a free-standing HfO2 slab (parent phase: tetragonal P42/nmc, orientation: (100), cation layers: 8) (indices for (a, b, c) = (3.6, 3.6, 5.2) Å, 1 HF(ads) per 37 Å² on each side) was studied in one-shot HSE06 on r2SCAN+rVV10 orbitals and geometries (remark: not checked against measurements; it may have no barrier to the lower form; sensitive to the arrangement of H; only metastable; the k-mesh can miss a band edge), where its IP (average of both sides) equals 8.30 eV, its Eea averaged over the two sides equals 2.21 eV and its calculated bandgap (counting any surface states) equals 6.09 eV.

the gas-phase reaction TiMe4 + H2O → TiMe3(OH) + CH4 was studied in transition-state theory on CCSD(T)//PBE0-D3(BJ) (remark: not checked against measurements; the barrier from the reactants' complex may be much higher), where its log10(k_obs/s⁻¹) under pseudo-first-order conditions, 100 Pa co-reactant, 200 °C equals 1.3, its log10(k_obs/s⁻¹) under pseudo-first-order conditions, 100 Pa co-reactant, 300 °C equals 1.5 and its log10(k_obs/s⁻¹) under pseudo-first-order conditions, 100 Pa co-reactant, 400 °C equals 1.8.

Within ωB97M-V//PBE0-D3(BJ), the gas-phase reaction GaMe2(vinyl) → GaHMe2 + C2H2 (remark: not checked against measurements) is found to have a ΔH(298 K) of reaction of 171.1 kJ/mol, a Gibbs energy change on reaction at 298 K and 1 bar of 132 kJ/mol, a Gibbs energy change on reaction at 500 K and 1 bar of 103 kJ/mol and a Gibbs energy change on reaction at 700 K and 1 bar of 74 kJ/mol.

Within ωB97M-V//PBE0-D3(BJ) in PySCF, the gas-phase reaction PbEt → Pb + Et (remark: spin-orbit coupling is treated only roughly) is found to have a reaction enthalpy for bond cleavage at 298 K of 121.1 kJ/mol.

A Sn-for-Sb substitution in aluminium antimonide was studied in r2SCAN+rVV10 with HSE06 band edges + a polaron self-interaction correction (remark: spin-orbit coupling matters here, and is left out; may be too deep; this method missed its lab check), where its acceptor ionization energy (0/-) equals 0.28 eV and its (0/-) defect level below the bottom of the conduction band equals 1.48 eV.

Within PBE0-D3(BJ)/SMD//B3LYP-D4, aqueous-phase acid hydrolysis by H3O⁺ of the Si–O linkage in titanium silicate modeled as the cluster Si(OH)3-OTi(OH)3 (microsolvated by 3 extra waters, 1 mol/L etchant, associative route) (remark: this method missed its lab check; the change with temperature is unreliable; the metal has fewer neighbors than in many solids, so may react far more easily than its film; the metal may hold too few waters; forms with a further bridge, which can be much lower, were left out) is found to have a log10 of the Eyring rate constant per bond (s⁻¹) at 80 °C and 1 M etchant of 0.2 and a log10 of the Eyring rate constant per bond (s⁻¹) at 160 °C and 1 M etchant of 0.4.

Within transition-state theory on optB88-vdW//r2SCAN+rVV10, HfCl4 adsorbed on a full inhibitor layer of butanal (bound by butanal → C4H7O* + ½ H2; 5.9 per nm²), less one molecule per cell, on Mo (110), bare (supercell area of 1.54 nm²) (remark: not checked against measurements; the adsorbed precursor has a lower state, perhaps behind a barrier; with estimated vibrations) is found to have a log10[k_des,mol (s⁻¹)] at 150 °C of 11.2, a log10[k_des,mol (s⁻¹)] at 250 °C of 12.2 and a log10[k_des,mol (s⁻¹)] at 350 °C of 12.9.

Within r²SCAN, Si (Fd-3m) with C on 3.12% of the Si sites (1.5×10²¹ cm⁻³) (periodic array of neutral dopants, at the undoped r2SCAN lattice) (remark: not checked against measurements) is found to have a calculated strain-induced band-gap shift (dopant lattice strain only) of -0.063 eV.

Within r2SCAN-D4/SMD//B3LYP-D4, H3O⁺-mediated Ge–O bond hydrolysis in Ge(OH)3–OGe(OH)3 (GeO2 cluster model) in aqueous solution (microsolvated by 3 extra waters, 1 mol/L etchant, associative route) (remark: this method missed its lab check; probably too high, as the hydronium must stay beside the bond) is found to have a complexation free energy at 25 °C (reactant complex minus separated reactants) of 18.8 kJ/mol, a ΔG(INT1, adduct) at 25 °C relative to separated reactants of 40.1 kJ/mol, a second-intermediate free energy referenced to the free reactants (adduct, 25 °C) of 42.2 kJ/mol, a relative Gibbs energy of the third transition state (hydrogen transfer, 25 °C, separated reactants = 0) of 43.5 kJ/mol, a ΔG(INT3, adduct) vs. separated reactants at 25 °C of 43.0 kJ/mol and a free energy of the Ge–O bond-breaking transition state TS4 relative to the isolated reactants at 25 °C of 45.9 kJ/mol.

a pair of neutral Cd and I atoms in vacuum (lowest electronic state found, relative to the separated-atom limit) was studied in scalar-relativistic LDA (remark: not checked against measurements), where its two-body interaction energy at 0.8 Å separation equals 713.6 eV, its two-body interaction energy at 0.9 Å separation equals 455.2 eV, its two-body interaction energy at 1 Å separation equals 288.2 eV, its two-body interaction energy at 1.1 Å separation equals 182.9 eV, its two-body interaction energy at 1.2 Å separation equals 117.1 eV and its two-body interaction energy at 1.3 Å separation equals 75.88 eV.

Within B2GP-PLYP-D3(BJ)//ωB97X-D3(BJ), the splitting of a free TaCl3Br2 molecule into neutral TaCl2Br2 and Cl fragments (remark: not checked against measurements) is found to have a bond cleavage energy at 0 K of 3.70 eV.

An O atom (bonded to 3 In; 3.12 Å from the defect) at an O vacancy (charge 0; the missing O was bonded to 2 In and 1 Ga; nearest metals In at 1.7 Å, In at 1.9 Å, Ga at 2.3 Å, In at 3.3 Å and In at 3.7 Å) in amorphous multicomponent oxide with In, Ga and Zn cations in a mole ratio of 3:1:2 was studied in r²SCAN (remark: such values missed their lab check; a learned potential made the glass; it may ionize in a larger cell), where its ¹⁷O C_Q equals 6.19 MHz and its asymmetry parameter of the nuclear quadrupole interaction equals 0.50.

C at an interstitial site near the interface between (1-100)-oriented 4H-SiC and its SiO2 overlayer (0.1 Å into the amorphous SiO2 from interface 1, bonded to 1 C + 1 O + 1 Si at charge +2, bonded to 1 C + 3 Si at charge -2) was studied in HISS (remark: one site in one model; includes a wider rearrangement of the stack; the same calculation in HSE06 missed its lab check), where its E(+2/0) − EV in terms of the 4H-SiC valence band edge equals 1.21 eV and its E(0/-1) − EV in terms of the 4H-SiC valence band edge equals 3.19 eV.

Within rev-vdW-DF2//r2SCAN+rVV10, the removal of one surface atom as Ru(g) on initially bare Ru(10-10), after adsorbing 6.5 O per nm² (0.92 nm² cell) (remark: not checked against measurements; an upper bound; r2SCAN+rVV10's magnetism here may be an artefact) is found to have a minimum removal energy over the sites sampled, any ligands coming from the surface of 8.36 eV.

interstitial hydrogen in low-density amorphous InGaZnO4 (5.53 g/cm³) (charge state -1, H bonded to two In atoms (1.86 and 2.34 Å), closest O 2.83 Å away from H) was studied in r²SCAN (remark: a learned potential made the glass; this method's wavenumbers just missed their lab check), where its wavenumber of the stiffest harmonic H mode equals 1324 cm⁻¹ and its Bader charge on H equals -0.48 e.

Within r2SCAN + defect scattering theory, pentatungsten trisilicide (I4/mcm) (remark: not checked against measurements; spin-orbit coupling would change it) is found to have a residual resistivity per at.% of excess W, dilute limit, W antisites on the 8h Si site of 55.2 micro-ohm cm and a specific residual resistivity of excess Si compensated by V_W on 4b sites (dilute limit) of 126 micro-ohm cm.